Formula & Space group & Method & Mean atomic volume [A^3/atom] \\
\hline
HfTaNi$_{4}$ & P4/mmm & DFT-r2SCAN & 13.4 \\
Na$_{2}$V$_{5}$O$_{10}$ & P1 & r²SCAN+U & 12.3 \\
(PHF$_{2}$)(HPOF$_{2}$) & P$\bar{1}$ & r²SCAN+rVV10 & 13.6 \\
Li$_{3}$CaMnN$_{3}$ & R$\bar{3}$ & DFT-PBE & 10.9 \\